DFT results

With r2SCAN meta-GGA, we obtain for hydrogen interstitial (H_i) in amorphous In-Zn oxide with In:Zn = 1:5 (charge state 0, H bonded to two Zn atoms (1.67 and 1.68 Å), closest O 2.27 Å away from H) (remark: a learned potential made the glass) a Bader charge of H of -0.34 e.

Calculations on aniline adsorbed on a free monolayer of h-BN (molecularly adsorbed at 0.74 per nm²) with ωB97M-V//r2SCAN+rVV10 (remark: not checked against measurements) yield an adsorption energy (negative if bound) of -0.66 eV.